At the ωB97X-D3(BJ) level, the reactant complex (RC) of the protolysis RhCl(CO)2(g) + PH3(g) → Rh(PH2)(CO)2(g) + HCl(g) (singlet state) shows an entropy at 298 K and 1 bar relative to the separated reactants of -154.5 J/(mol K) and a total Hirshfeld charge on the first reactant's atoms of -0.23 e.
According to ωB97X-D3(BJ), the reactant complex of the gas-phase protolysis In(CH3)(OH)2 + H2O → In(OH)3 + CH4 (singlet) has an entropy at 298 K and 1 bar relative to the separated reactants of -133.4 J/(mol K) and a total Hirshfeld charge on the first reactant's atoms of -0.12 e.
At the ωB97X-D3(BJ) level, the reactant complex (RC) of the protolysis Zr(NH2)Cl3(g) + NH3(g) → Zr(NH2)2Cl2(g) + HCl(g) (singlet state) shows an entropy at 298 K and 1 bar relative to the separated reactants of -164.6 J/(mol K) and a total Hirshfeld charge on the first reactant's atoms of -0.26 e.
At the ωB97X-D3(BJ) level, the reactant complex of the gas-phase reaction Ru(C2H5)Cp(CO)2 + Si(OH)(OSiH3)3 → Ru(C2H5)(OH)(CO)2 + Si(OSiH3)3(cyclo[CHCHCHCHCH]) (singlet; second reactant: a molecular model of a lone silanol; surface modeled: silica) shows an entropy at 298 K and 1 bar relative to the separated reactants of -206.1 J/(mol K) and a total Hirshfeld charge on the first reactant's atoms of 0.13 e.
According to ωB97X-D3(BJ), the reactant complex of the gas-phase protolysis Ga(CH3)3 + CH3SH → Ga(CH3S)(CH3)2 + CH4 (singlet) has an entropy at 298 K and 1 bar relative to the separated reactants of -148.8 J/(mol K) and a total Hirshfeld charge on the first reactant's atoms of -0.25 e.
At the ωB97X-D3(BJ) level, the product complex of the gas-phase ligand exchange Hf(N(CH3)2)4 + SiH2I2 → Hf(N(CH3)2)3I + SiH2IN(CH3)2 (singlet state) shows an entropy at 298 K and 1 bar relative to the separated reactants of -244.4 J/(mol K), a N-Si distance (additional bond between the two reactants) of 1.98 Å, a N-Si Mayer bond order (additional bond between the two reactants) of 0.61 and a total Hirshfeld charge on the first reactant's atoms of 0.36 e.
According to ωB97X-D3(BJ), an intermediate of the gas-phase oxidative addition IrCp + CH4 → IrH(CH3)Cp (2S + 1 = 3, old and new bonds coexisting) has an entropy at 298 K and 1 bar relative to the separated reactants of -137.6 J/(mol K), a Ir-H distance (additional bond between the two reactants) of 1.99 Å, a Ir-H Mayer bond order (additional bond between the two reactants) of 0.17, a total Hirshfeld charge on the first reactant's atoms of -0.10 e and a net spin population on the first reactant's atoms of 1.85.